First-principles data

According to HSE06 on r2SCAN geometries, Sc on Si's site at the C core of the basal 30° Shockley partial in SiC (space group P63mc) (4H polytype, Burgers vector 1/3⟨1-100⟩, line along ⟨11-20⟩, glide plane (0001), core structure: glide set, with its core atoms paired along the line, one defect per 12.3 Å of line) (remark: the same calculation in r2SCAN missed its lab check in Si) has a dislocation binding energy of the defect with charge -1, positive if attractive of 0.96 eV and a dislocation binding energy of the defect with charge 0, positive if attractive of 1.73 eV.